DFT results

## H3PO4-mediated Si–Ge bond hydrolysis in Si(GeH3)3–GeH3 (SiGe cluster model) in water, 1 M etchant, +3 explicit H2O, direct reaction, no adduct formed
PBE0-D3(BJ)/SMD//B3LYP-D4 results
remark: this method missed its lab check; rough, as its top isn't a saddle; ωB97M-V's barriers for Ge and SiGe are far above those from measured etch rates
Gibbs free energy barrier at 25 °C (largest rise from the reactants or any preceding minimum): 147.7 kJ mol⁻¹
log10 k (Eyring, per bond, k in s⁻¹, 25 °C, 1 M etchant): -13.1

## AlN(10-10) with one OH on each surface Al atom and one H on each surface N atom, W atom (bonded to 6 F, and to O of the surface) of intact adsorbed WF6, adsorption density 1.08 nm⁻²
r²SCAN ΔSCF on r²SCAN+rVV10 geometries results
remark: not checked against measurements; the surface is metastable, as it has a lower form; partly dissociated, with a bond stretched by over 18%; at best metastable, as a reacted form is lower; a bond of the surface opens; less sure, as electrons probably drifted into a level that the hole pulls down; less sure for a transition metal in a compound
W 4f7/2 XPS peak shift in binding energy, referenced to W with 6 bonded F neighbours in WF6 vapour: -3.55 eV
final-state term of ΔBE(W 4f7/2) vs. gas-phase WF6 (reference W bonded to 6 F): -1.86 eV

## periclase (MgO), Pb substitutional on Mg, q = +2, without phonon-carrier scattering
HSE06 (partly with r²SCAN force constants) + T-matrix and Boltzmann transport results
remark: the same calculation in r2SCAN missed its lab check on dopants that give free carriers; the defect's scattering is probably a little low
κ_L at 300 K with 1 × 10¹⁷ defects/cm³: 54.8 W/mK
κ_ph (T = 300 K, n_def = 1 × 10¹⁸ cm⁻³): 54.3 W/mK
lattice thermal conductivity (LTC) with 1 × 10^19 defects/cm^3 at T = 300 K: 50.4 W/mK
lattice thermal conductivity at 300 K for a defect concentration of 1 × 10²⁰ cm⁻³: 34.5 W/mK
κ_ph (T = 300 K, n_def = 1 × 10²¹ cm⁻³): 12.2 W/mK

## the reaction SiH2Cl2* → SiHCl2* + H* on Si-terminated CoSi2(111) precovered with 1.3 iPr-amd per nm², 1.49 nm² cell, iPr-amd: N,N'-diisopropylacetamidinate
harmonic transition-state theory on RPBE//rev-vdW-DF2 results
log₁₀(k_−1/s⁻¹), reverse step, per site with θ = 1 for each reacting adsorbate, T = 300 °C: -1.7
log10 of the reactive uptake coefficient at 300 °C, excluding site blocking by the layer: -20.1

## amorphous 1:4:1 indium-gallium-zinc oxide, Zn atom (bonded to 5 O; 2.54 Å from the defect) at interstitial H (charge +1; as a hydroxyl; nearest metals Zn at 2.5 Å, Ga at 2.6 Å, In at 2.6 Å, Ga at 2.8 Å and Ga at 2.8 Å)
LAK on r²SCAN geometries results
remark: such values missed their lab check; a learned potential made the glass; includes a lasting rearrangement of the glass
⁶⁷Zn quadrupole coupling C_Q (eQV_zz/h): 15.6 MHz

## diffusion of the O interstitial or interstitialcy along the (10-12) twin boundary in WC-type TaN
RPBE results
remark: not checked against measurements
E_m along [1-210]: 1.32 eV
E_m along [10-1-1]: 3.78 eV
minimum migration barrier over directions, relative to the bulk value: -2.44 eV
migration barrier in the easiest direction minus the bulk's, plus the segregation energy: -5.46 eV

## hydroxylated β-Ga2O3(010), with 5.8 terminal OH and 5.8 bridging OH per nm², reaction O-H* + Ta(NMe2)5 → O-Ta(NMe2)4* + HNMe2 (first ligand exchange), 1.37 nm² cell
transition-state theory on rev-vdW-DF2//r²SCAN+rVV10 results
remark: r2SCAN+rVV10 missed its lab check on barriers
log10 of the rate constant in s⁻¹ from the adsorbed state at 100 °C: 7.9
log10 of the rate constant in s⁻¹ from the adsorbed state at 200 °C: 8.7
log10 of the rate constant in s⁻¹ from the adsorbed state at 300 °C: 9.3
log10 of the rate constant in s⁻¹ from the adsorbed state at 400 °C: 9.6

## single W adatom on the Mo(110) surface whose outermost layer is one-quarter Cu
transition-state theory on r²SCAN+rVV10 results
remark: not checked against measurements; the added element's arrangement is assumed
adatom hop rate per path along the easy diffusion direction at 25 °C: 1.4e-06 s⁻¹
adatom hop rate per path along the easy diffusion direction at 100 °C: 0.0063 s⁻¹
adatom hop rate per path along the easy diffusion direction at 250 °C: 93 s⁻¹
adatom hop rate per path along the easy diffusion direction at 400 °C: 19000 s⁻¹

## H-covered Ge(110) with one adatom bound to each topmost Ge, etch step (*Ge)GeF3 → *GeF + GeF2(g) (GeF2 leaving; once the site has reacted with 2 HF), 1.36 nm² slab model
r²SCAN+rVV10 results
remark: this method missed its lab check on barriers
forward barrier height ΔE‡: 0.75 eV

## clean Re(0001) single-crystal surface, ordered monolayer of the phosphonic acid C6H7O3P (R-PO(OH)2 → RPO3H* + ½ H2, R = phenyl), 3.81 molecules/nm², 2 per cell
BEEF-vdW on rev-vdW-DF2 geometries results
remark: this kind of calculation missed its lab check; such changes were mostly too negative
ΔΦ: -2.49 eV

## baddeleyite-type HfO2, La substitutional on Hf adjacent to a C substitutional on O, charge +2, spin 1/2, on the O site with 3 Hf at a mean 2.08 Å, about C1 symmetry, nucleus: Hf with 7 O at 2.04 to 2.26 Å and 1 C at 2.47 Å, 2.47 Å from the atom with the most spin
DD-PBE0 on HSE06 geometries results
site spin magnetisation (Voronoi-cell integration): 0.034 electrons

## hexagonal GaN, F in an interstitial position adjacent to a Mn substitutional on Ga, charge +2, spin 1/2, about Cs symmetry, nucleus: Mn with 4 N at 1.56 to 1.90 Å, part of the defect and with the most spin
PBEsol on HSE06 geometries results
remark: transition-metal guests' couplings missed their lab check; may be spin-contaminated; the orbital term is left out, and may be large
⁵⁵Mn Fermi contact parameter: -74.5 MHz
A_aniso(⁵⁵Mn) (A∥ = A_iso + 2A_aniso): -111 MHz

## the reaction Al(Me-amd)(CH3)2* → Al(CH3)2* + Me-amd* on Al-terminated NiAl(100), Me-amd: N,N'-dimethylacetamidinate
rev-vdW-DF2 results
remark: this method puts whole depositions too far uphill
energy of reaction with all species adsorbed separately: 0.09 eV

## SiH2Cl2 adsorbate on the CoSi(100) slab with mixed Co–Si termination and a pre-existing adlayer of 4.3 PF3 units per nm², lateral cell area: 1.17 nm²
optB88-vdW//rev-vdW-DF2 results
remark: the same calculation in rev-vdW-DF2 missed its lab check on clean surfaces
adsorption energy ΔE_ads (exothermic negative): -0.90 eV

## 3C-GaP, Ti substitutional on Ga, charge 0, spin 1/2, about D2 symmetry, nucleus: P with 4 Ga at 2.35 to 2.36 Å, 5.97 Å from the atom with the most spin, mean of 4 alike
DD-PBE0 on HSE06 geometries results
site spin magnetisation (Voronoi-cell integration): 0.002 electrons

## RhAl in Pm-3m
DFT (r2SCAN) results
bulk elastic modulus: 213 GPa